Task: estimate the r2SCAN+D3(BJ) result for an atomically thin sheet of Hf2PSe2 (R-3m) (2L).
Answer: mean nearest-neighbour distance 2.631 Å, thickness between the outermost atoms 15.42 Å and average layer-to-layer distance 9.228 Å

Q: What does PBEsol give for a (110) slab of cobalt zinc silicide Co2ZnSi (≈11-Å-thick layer with the outermost Co substituted by Fe, indices in the ordered crystal's lattice basis)?
A: The mean nearest-neighbour distance is 2.366 Å, the thickness between the outermost atoms is 9.837 Å and the distance from a substituent to the closest unsubstituted atom of the slab is 2.322 Å.

Task: estimate the r²SCAN result for the (010) facet of ordered Sc0.8Ga0.2N (Immm) (4.5 Å thick layer).
Answer: mean nearest-neighbour distance 2.131 Å, film thickness t from the outermost nuclear positions 2.686 Å and separation of the closest pair of atoms 2.086 Å

Task: estimate the r²SCAN result for the (100) facet of intermetallic AuAg2In (I4/mmm) (6.1 Å thick layer).
Answer: mean nearest-neighbour distance 2.894 Å, film thickness t from the outermost nuclear positions 4.382 Å and separation of the closest pair of atoms 2.815 Å

Q: What does r²SCAN give for the (11-20) facet of CsClF6 (R-3m) (14.3 Å thick layer)?
A: The mean nearest-neighbour distance is 1.964 Å, the film thickness t from the outermost nuclear positions is 14.16 Å and the separation of the closest pair of atoms is 1.760 Å.

Q: What does r²SCAN give for the (001) facet of intermetallic ScIrGa2 (P2_1/m) (14.4 Å thick layer)?
A: The mean nearest-neighbour distance is 2.587 Å, the film thickness t from the outermost nuclear positions is 12.29 Å and the separation of the closest pair of atoms is 2.517 Å.

Task: estimate the r²SCAN result for the (110) facet of intermetallic Sc5Ru4Rh (P4/mmm) (4.5 Å thick layer).
Answer: mean nearest-neighbour distance 2.585 Å, film thickness t from the outermost nuclear positions 3.439 Å and separation of the closest pair of atoms 2.474 Å

Q: What does r²SCAN give for the (10-11) facet of intermetallic Cu4Al (P-3m1) (9.0 Å thick layer)?
A: The mean nearest-neighbour distance is 2.471 Å, the film thickness t from the outermost nuclear positions is 8.236 Å and the separation of the closest pair of atoms is 2.416 Å.

Q: What does r2SCAN+rVV10 give for an atomically thin sheet of silver tungsten selenide Ag2WSe4 (I-42m) (1L)?
A: The mean nearest-neighbour distance is 2.437 Å, the thickness between the outermost atoms is 2.984 Å and the lattice constant a is 5.972 Å.

Task: estimate the r²SCAN result for the (001) facet of intermetallic BaPtGa (P2_13) (6.8 Å thick layer).
Answer: mean nearest-neighbour distance 2.624 Å, film thickness t from the outermost nuclear positions 5.305 Å and separation of the closest pair of atoms 2.386 Å

Task: estimate the r²SCAN result for the (100) facet of Sr2MnTeO6 (I4/m) (8.4 Å thick layer) (remark: not the ground state).
Answer: mean nearest-neighbour distance 2.016 Å, film thickness t from the outermost nuclear positions 7.645 Å and separation of the closest pair of atoms 1.731 Å

Q: What does PBEsol give for a (0001) film of Ti3W4 (about 13 Å thick ({111} on the underlying cubic axes), with Re for the outermost W)?
A: The mean nearest-neighbour distance is 2.594 Å, the thickness between the outermost atoms is 11.06 Å and the distance from a substituent to the closest unsubstituted atom of the slab is 2.373 Å.

Q: What does r²SCAN give for the (10-10) facet of intermetallic Ca2HfIr3 (P6_3/mmc) (4.9 Å thick layer)?
A: The mean nearest-neighbour distance is 2.713 Å, the film thickness t from the outermost nuclear positions is 3.791 Å and the separation of the closest pair of atoms is 2.446 Å.

Q: What does r²SCAN give for the (100) facet of intermetallic LaRhAgGa2 (P4/nmm) (8.6 Å thick layer)?
A: The mean nearest-neighbour distance is 2.623 Å, the film thickness t from the outermost nuclear positions is 7.319 Å and the separation of the closest pair of atoms is 2.442 Å.

Q: What does r²SCAN give for the (001) facet of layered perovskite SRO214 (I4/mmm) (19.0 Å thick layer)?
A: The mean nearest-neighbour distance is 2.135 Å, the film thickness t from the outermost nuclear positions is 16.93 Å and the separation of the closest pair of atoms is 1.926 Å.

Q: What does r²SCAN give for the (010) facet of iron titanium silicide FeTi2Si2 (C2/m) (3.7 Å thick layer)?
A: The mean nearest-neighbour distance is 2.331 Å, the film thickness t from the outermost nuclear positions is 2.690 Å and the separation of the closest pair of atoms is 2.268 Å.